First-principles data

crystal & space group & case & theory & remark & result \\
\hline
dried amorphous SiO2, with strained, exposed Si and 1.4 free OH per nm² & - & C atom (bonded to 2 O and C) of intact adsorbed acetic acid, coverage 0.69 per nm² & PBEsol ΔSCF on r²SCAN+rVV10 geometries & not checked against measurements; one small patch, and a learned potential made the glass; the surface is metastable, as it has a lower form; at best metastable, as a reacted form is lower; less sure, as electrons probably drifted into a level that the hole pulls down & C 1s core-level shift with respect to C bound to 2 O and another C in gaseous AcOH 0.89 eV \\
a-InGaZnO (In:Ga:Zn = 5:1:6) & - & H atom (of a hydroxyl; nearest O at 0.973 and 2.14 Å; its O has In at 2.15 Å (which has 5 O), In at 2.20 Å (6 O), Zn at 2.27 Å (5 O)) at interstitial H (charge +1; as a hydroxyl; nearest metals Zn at 2.3 Å, In at 2.4 Å, In at 2.5 Å, Zn at 2.6 Å and In at 3.0 Å) & LAK on r²SCAN geometries & such values missed their lab check, which had only other elements; a learned potential made the glass & ²H NMR quadrupolar coupling parameter C_Q 0.271 MHz; η$_{Q}$ 0.02 \\
previously adsorbate-free (100) face of MgO loaded with 8.5 HF per square nanometer & - & periodic surface cell, 1.41 nm² in area & r²SCAN+rVV10 & a rebuilt layer, which a real surface needn't reach & number of broken back bonds per cell 26 \\
one adsorbed Rh atom on an W(110) substrate & - & - & r²SCAN+rVV10 & - & distance to the closest W atom at the energetically most favorable site 2.45 Å; height h at the preferred adsorption site, above the top atom of the clean surface 1.84 Å; QTAIM (Bader) charge at the minimum-energy site -0.67 e; absolute Hirshfeld spin moment of the adatom at its most stable site 0.00 Bohr magnetons \\
bixbyite In$_{2}$O$_{3}$ & - & Al-for-In substitution, charge-state-specific ground-state geometry & r2SCAN & not checked against measurements & relaxation volume of the defect with charge 0 -11.9 Å³; slope of the defect formation energy versus biaxial strain in the (001) plane (tensile positive) for charge state 0 126 meV/%; lowest slope of formation energy vs. tensile strain among defect orientations, uniaxial stress along [110], charge 0 34 meV/%; strain derivative of the defect formation energy for uniaxial stress along [110] (tensile strain positive), charge state 0, maximum over defect orientations 51 meV/% \\
monoclinic HfO2 & P21/c & N on O's site, on the O site with 3 Hf neighbours at a mean 2.08 Å, net spin 0 μB at charge +1 and 1 μB at charge 0 & DD-r²SCAN & one charge is never the lowest (negative U); a lower electronic state was found; one vibration describes it poorly; the carrier changes its orbital on the way; the host also self-traps holes; such barriers missed their lab check, and real ones can be far lower & classical hole capture barrier at charge 0 from the configuration coordinate diagram 0.06 eV; Marcus barrier height for hole trapping at the defect with charge 0 0.14 eV \\
amorphous ternary oxide containing indium and gallium in a mole ratio of 1 to 5 & - & O atom (neighbours Ga at 1.84 Å (which has 4 O), Ga at 1.86 Å (4 O), In at 2.39 Å (4 O); 4.26 Å from the defect) at an O vacancy holding one H (charge 0; as H on metal; the missing O was bonded to 3 Ga; nearest metals Ga at 1.8 Å, Ga at 1.8 Å, Ga at 2.4 Å, Ga at 3.4 Å and Ga at 3.5 Å) & LAK on r²SCAN geometries & not checked against measurements; a learned potential made the glass; this form is never the stable one in HSE06 & ¹⁷O isotropic hyperfine coupling constant -94.0 MHz; ¹⁷O hyperfine principal value (smallest in magnitude) -84.0 MHz; oxygen-17 principal hyperfine parameter A of intermediate magnitude -84.0 MHz; principal value of A(¹⁷O) with the largest magnitude -112 MHz \\
bare wz-ZnO(10-10) & - & ligand transfer O* + COCl2 → O-COCl* + Cl*, which hands Cl to a top Zn atom (originally bonded to 3 O), periodic surface cell, 1.34 nm² in area & r²SCAN+rVV10 & - & length of the Cl–Zn bond formed in the reaction, in the product geometry 2.28 Å; length of the C–O bond formed in the reaction, in the product geometry 1.29 Å \\
gaseous tin dichloride (SnCl2) & - & Cl atom (bonded to Sn; one of 2 alike), molecule in isolation & r²SCAN ΔSCF on r²SCAN+rVV10 geometries & - & Cl 2p3/2 BE (vs. E$_{vac}$, one-point calibration to experiment) 205.16 eV; Cl 2p3/2 binding energy shift relative to Cl bonded to H in gas-phase HCl -2.23 eV; initial-state contribution to the Cl 2p3/2 core-level shift relative to Cl bonded to H in gas-phase HCl -0.65 eV; final-state component ΔE$_{final}$ of the Cl 2p3/2 shift from Cl bonded to H in HCl gas -1.58 eV \\
α-Al2O3 & R-3c & W on Al's site, in its lowest form at each charge & DD-r²SCAN & the supercell may bias an open shell's anisotropy; not checked against measurements & slope of the defect formation energy versus biaxial strain in the (001) plane (tensile positive) for charge state 0 -285 meV/%; slope of defect formation energy vs. axial tensile strain, uniaxial stress in the [100] direction, q = 0 -101 meV/% \\
bare (001) surface of C54-TiSi$_{2}$ & - & reacted ClF3 (split into Cl (on Ti) and 3 × F (on Ti)), adsorbed at a surface density of 0.64 × 10¹⁴ per cm² & r²SCAN on r²SCAN+rVV10 geometries & the thin slab distorts; the surface is metastable, as it has a lower form; other products may be lower & work function of the adsorbate-covered surface 4.94 eV \\
pair of neutral Ar and Y atoms in vacuum & - & different orbitals for different spins, lowest state found & scalar-relativistic r²SCAN & - & excess of α over β electrons at an interatomic distance of 0.25 Å 1; excess of α over β electrons at an interatomic distance of 0.3 Å 1; excess of α over β electrons at an interatomic distance of 0.35 Å 1; excess of α over β electrons at an interatomic distance of 0.4 Å 1; excess of α over β electrons at an interatomic distance of 0.45 Å 1; excess of α over β electrons at an interatomic distance of 0.5 Å 1 \\
amorphous Si$_{3}$N$_{4}$ with surface densities of 4.3 NH$_{2}$ and 4.3 NH per nm² & - & reaction [C5H7O2]* + RuCp2 → C5H5* + [C5H7O2]Ru(C5H5) (RuCp2 = bis(cyclopentadienyl)ruthenium) at a full inhibitor layer of acetylacetone (enol) (bound by Hacac + NH2* → C5H7O2* + NH3; 3.4 per nm²), 1.16 nm² of surface per supercell & r²SCAN+rVV10 & not checked against measurements; from a constrained structure, not a true saddle; its edge-sharing tetrahedra may be unusually reactive; one patch of a glass that a learned potential made; the slab has a lower form & E$_{TS}$ relative to the separated reactants 6.42 eV; activation energy E$_{a}$ referenced to the adsorbed state 7.06 eV \\
polar o-Hf$_{0.5}$Zr$_{0.5}$O$_{2}$ with 6.25% of the cations replaced by Zn and 3.12% of the O sites left vacant as compensation & - & fully relaxed, single Hf$_{15}$Zr$_{15}$Zn$_{2}$O$_{62}$ SQS & r²SCAN+rVV10 & not checked against measurements & VRH bulk modulus 208 GPa; G$_{VRH}$ 97 GPa \\
a-InGaZnO$_{4}$ & - & O atom (bonded to 1 In and 2 Ga; 2.70 Å from the defect) at interstitial H (charge -1; as a hydroxyl; nearest metals Ga at 2.5 Å, Ga at 2.5 Å, Ga at 2.8 Å, Ga at 2.9 Å and In at 3.0 Å) & r2SCAN & not checked against measurements; a learned potential made the glass; metals trap two of the electrons, and in HSE06 such forms are almost never as stable as charge +1; includes a lasting rearrangement of the glass; without the cell's charged background, about 0.2 eV higher per unit of positive charge; with the core hole its sign may differ & initial-state contribution to the O 1s binding energy shift from the average over O atoms in the defect-free film -0.09 eV; defect-induced initial-state shift in the O 1s binding energy of the same atom -0.51 eV \\
amorphous TiO$_{2}$ film surface with an areal OH density of 4.1/nm² & - & reaction C4H9S* + H2O → BuSH + OH* at a full inhibitor layer of butanethiol (bound by BuSH + OH* → C4H9S* + H2O; 2.7 per nm²), 1.46 nm² of surface per supercell & r²SCAN+rVV10 & one patch of a glass that a learned potential made & bond distance of the new O-Ti bond in the final state 1.81 Å \\